Simulation summary

At the HSE03 level, TaCo₂B₂ (tantalum cobalt boride) (space group I4/mmm) (-2.25% (110) biaxial strain) shows a volume of 9 Å³/atom.
At the WC level, intermetallic MnGa₄ (space group Im-3m) (at p = 8 GPa) shows a magnetic moment per atom of 0.0 μB per atom.
At the DFT-HSE06 level, Ge₂Sn₃ (space group R3m) shows a formation energy of 0.0 eV per atom.
At the r2SCAN-L level, Sc₂GaAl₃P₆ (scandium gallium aluminum phosphide) (space group P31m) shows a hole conductivity effective mass (directional harmonic mean) of 3.633 m0.
According to DFT (LDA), titanium aluminide (space group P6₃/mmc) has a volume of 16 Å³/atom.
At the PET-OMAD-S (machine-learned potential) level, BAl3AsSb3 (space group R3m) shows an incompressibility of 62 GPa.
According to PET-OMat-S+D3(BJ) (machine-learned potential), indium sulfide (space group C2/c) has a ΔE relative to C2/m of 53.37 meV/atom.
At the DFT (LDA) level, intermetallic TaIr₂Cu (space group P4/mmm) (remark: without LO-TO splitting) shows a highest-frequency Γ mode without LO–TO splitting of 226 cm⁻¹.
According to DFT-HSE06, Sr₂ScO₃Cl (space group P4/nmm) (-1.5% [110] uniaxial strain) has a computed lowest direct band-gap energy E_dir of 5.721 eV.
At the DFT-PBEsol level, SrCaO₂ (strontium calcium oxide) (space group R-3m) shows an incompressibility of 103 GPa.
At the DFT-r2SCAN level, B4NP2As (space group R3m) (remark: without LO-TO splitting) shows a highest-frequency Γ mode without LO–TO splitting of 984 cm⁻¹.
At the HISS level, RaBaSe2 (space group R-3m) shows a computed lowest direct band-gap energy E_dir of 3.371 eV.